r2SCAN+rVV10 run on α-cristobalite SiO2(101) with 4.9 single silanols per nm², band of the wag of CH2 bonded to C and O (the lower in wavenumber of 2 such; one mode per cell) at the reacting site after the step O-HfCl3* + glycol → O-HfCl2(OCH2CH2OH)* + HCl (earlier: HfCl4 binds at O-H and loses Cl as HCl), 1.6 nm² cell (remark: such values missed their lab check in r2SCAN+rVV10; the product may have lower forms) finished: harmonic vibrational frequency = 1376 cm-1
rev-vdW-DF2 run on adsorbate-free Al(111), band of the symmetric C-H stretch of CH3 bonded to Si (3 modes per cell) at the reacting site after the step SiMe3(NMe2) → SiMe3* + NMe2*, simulation cell of 1.1 nm² (remark: such values missed their lab check in r2SCAN+rVV10; the product may have lower forms) finished: ω_harm (intensity-weighted mean) = 2915 cm-1
PBEsol run on Si(100)-(2×1), with one H on each dimer atom, band of the rock of CH3 bonded to C (mixed with the Hf-N stretch of N bonded to two C and Hf; rock of CH2 bonded to C and N; the lower in wavenumber of 2 such; one mode per cell) at the reacting site after the step Si-H* + Hf(NEt2)4 → Si-Hf(NEt2)3* + HNEt2, 1.2 nm² cell (remark: the product may have lower forms) finished: harmonic vibrational frequency = 580 cm-1
PBEsol run on bare Ru(0001), band of the symmetric W-F stretch of F bonded to Ru and W (one mode per cell) at the reacting site after the step WF5* → WF4* + F* (earlier: WF6 dissociates at its bond to F), 1.0 nm² cell (remark: such values missed their lab check in r2SCAN+rVV10; the product may have lower forms) finished: harmonic vibrational frequency = 545 cm-1
rev-vdW-DF2 run on a-InGaZnO4 (6.9 OH/nm²), band of the Mo-O stretch of O bonded to Ga and Mo (mixed with the Ga-O stretch of O bonded to Ga and Mo; bend of OH bonded to two Zn; one mode per cell) at the reacting site before the step O-MoO2Cl* + H2O → O-MoO2(OH)* + HCl (earlier: MoO2Cl2 binds at O-H and loses Cl as HCl), simulation cell of 1.2 nm² (remark: such values missed their lab check in r2SCAN+rVV10; one small patch, and a learned potential made the glass) finished: harmonic vibrational frequency = 809 cm-1
r2SCAN+rVV10 run on adsorbate-free Ir(111), gain peak (mostly the C-C stretch of CH bonded to two C and Ru) in the infrared difference spectrum (after less before, reacting groups only, field normal to the surface, 20 cm-1 line width) of the step Ru(EtCp)2 → C14H17Ru* + H* (Ru(EtCp)2 dissociates at a C-H bond of an ethyl's CH3), simulation cell of 1.0 nm² (remark: such values missed their lab check in r2SCAN+rVV10; the product may have lower forms) finished: harmonic vibrational frequency = 1495 cm-1
PBEsol run on amorphous Si3N4 at surface coverages of 4.3 nm⁻² for NH2 and 4.3 nm⁻² for NH, band of the antisymmetric C-H stretch of CH3 bonded to Si (6 modes per cell) at the reacting site after the step N-H* + SiMe3(NMe2) → N-SiMe3* + HNMe2, simulation cell of 1.2 nm² (remark: such values missed their lab check in r2SCAN+rVV10; one small patch, and a learned potential made the glass; the product may have lower forms) finished: ω_harm (intensity-weighted mean) = 3025 cm-1
HSE06 run on 2H-MoS2 [P63/mmc], C on S's site next to W on Mo's site, 2H polytype, at the measured lattice, charge 0, Cs symmetry, local vibrational mode: the 3rd highest of 3 finished: harmonic frequency = 607 cm-1
PBEsol run on hydroxylated α-Al2O3(0001) with a bridging OH density of 15.3 nm⁻², band of the O-H stretch of OH bonded to two Al (the higher in wavenumber of 2 such; 3 modes per cell) at the reacting site before the step O-H* + SiPh(OMe)3 → O-SiPh(OMe)2* + MeOH, simulation cell of 1.4 nm² (remark: such values missed their lab check in r2SCAN+rVV10) finished: ω_harm (intensity-weighted mean) = 3757 cm-1
r2SCAN run on 4H-SiC, B-C pair (B_{Si}–C_{Si}), 4H polytype, charge 0, C1 symmetry, local vibrational mode: the 2nd highest of 5 found about its light atoms, mostly of atoms other than the defect's C and B, in a phonon gap (remark: its lab check passed, but had no case like this; further local modes may be missing) finished: harmonic frequency = 705 cm-1, mode wavenumber in the harmonic approximation (defect B as B-10 rather than B-11) = 706 cm-1
r2SCAN+rVV10 run on bare (-111) surface of monoclinic HfO2, band of the antisymmetric N-C stretch of CH3 bonded to N (mixed with the rock of CH3 bonded to N; one mode per cell) at the reacting site after the step SiMe3(NMe2) → SiMe3* + NMe2*, simulation cell of 1.3 nm² (remark: such values missed their lab check in r2SCAN+rVV10; the product may have lower forms) finished: harmonic vibrational frequency = 1041 cm-1, harmonic wavenumber with deuterium substituted for hydrogen = 819 cm-1
HSE06 at r2SCAN's lattice run on cubic Sc2O3 [Ia-3], vacancy-H pair (Vac_{O}–H_{i}), charge +1, C1 symmetry, local vibrational mode: the 3rd highest of 3 (remark: the H fills the vacancy) finished: harmonic frequency = 881 cm-1
PBEsol run on diamond (111) face with all top-layer carbon atoms singly terminated by hydrogen, band of the rock of CH3 bonded to N (mixed with the antisymmetric Hf-N stretch of N bonded to two C and Hf; the 4th highest in wavenumber of 4 such; 3 modes per cell) at the reacting site after the step C-H* + Hf(NMe2)4 → C-Hf(NMe2)3* + HNMe2, simulation cell of 0.9 nm² (remark: the product may have lower forms) finished: ω_harm (intensity-weighted mean) = 521 cm-1
r2SCAN+rVV10 run on adsorbate-free Mo(110), band of the C-H stretch of CH2 bonded to two Mo and N (the higher in wavenumber of 2 such; one mode per cell) at the reacting site after the step NMe2* → MeN=CH2* + H* (earlier: NMe2 is adsorbed alone), simulation cell of 1.1 nm² (remark: such values missed their lab check in r2SCAN+rVV10; the product may have lower forms) finished: harmonic vibrational frequency = 2989 cm-1, Morse-corrected vibrational frequency = 2852 cm-1, harmonic wavenumber with deuterium substituted for hydrogen = 2194 cm-1
PBEsol run on adsorbate-free Ta(110), band of the bend of CH bonded to two C and Ru (the 5th highest in wavenumber of 6 such; 2 modes per cell) at the reacting site after the step RuCp2 → Ru(C5H5)* + C5H5*, simulation cell of 1.2 nm² (remark: such values missed their lab check in r2SCAN+rVV10; the product may have lower forms) finished: ω_harm (intensity-weighted mean) = 849 cm-1
r2SCAN run on Cd1 Te1, As-P pair (As_{Te}–P_{Te}), charge +2, C1 symmetry, further mode above the host's phonon bands: the 4th highest of 4 calculated, largest on a Te with 4 Cd as neighbours (remark: the defect has a further local mode, which wasn't calculated) finished: harmonic frequency = 170 cm-1
r2SCAN run on hexagonal La2O3, Zr-H pair (Zr_{La}–H_{i}), charge 0, C1 but nearly Cs symmetry, local vibrational mode: the highest of 5 (remark: the structure may be metastable in r2SCAN) finished: harmonic frequency = 1073 cm-1, harmonic mode frequency ω (70-site supercell, Brillouin zone sampled at one point) = 1084 cm-1, harmonic wavenumber with deuterium substituted for the hydrogen atom of the defect = 774 cm-1
HSE06 at r2SCAN's lattice run on ZrSiO4 [I41/amd], P on Si's site next to a vacancy of Si, charge 0, Cs symmetry, local vibrational mode: the highest of 2, mainly a stretch of O-O (remark: its lab check passed, but had no case like this) finished: harmonic frequency = 1331 cm-1
r2SCAN run on Ga1 N1, Fe-Be pair (Fe_{Ga}–Be_{i}), charge 0, Cs symmetry, further mode above the host's phonon bands: the 2nd highest of 2, largest on an N with 1 Fe and 3 Ga as neighbours finished: harmonic frequency = 868 cm-1
HSE06 at r2SCAN's lattice run on m-ZrO2, Ge-Si pair (Ge_{Zr}–Si_{Zr}), charge 0, C1 symmetry, local vibrational mode: the highest of 2, mainly a stretch of O-Si (remark: its lab check passed, but had no case like this) finished: harmonic frequency = 940 cm-1
r2SCAN run on zinc-blende InP [F-43m], Be on In's site next to O on P's site, charge 0, C3v symmetry, local vibrational mode: the 8th highest of 8, in a phonon gap (remark: its lab check passed, but had no case like this) finished: harmonic frequency = 224 cm-1, harmonic wavenumber after ¹⁶O → ¹⁸O isotopic substitution of the defect's oxygen = 215 cm-1
rev-vdW-DF2 run on otherwise Cl-terminated Ge(001)-2×1, band of the antisymmetric deformation of SiH3 bonded to Ge (2 modes per cell) at the reacting site after the step SiH4(g) → SiH3* + H* (at the two atoms of one dimer (bare Ge and bare Ge)), simulation cell of 2.6 nm² (remark: the product may have lower forms) finished: ω_harm (intensity-weighted mean) = 896 cm-1